Crystal; Space group; Method; Result
ordered RbKAgAs0.5P0.5; Pm; HSE06; "average nearest-neighbor distance around P (CN = 2) 2.451 Å; average nearest-neighbor distance around As (CN = 2) 2.549 Å"
ordered MgAs0.5P1.5; C2; HSE06; average nearest-neighbor distance around P (CN = 2) 2.251 Å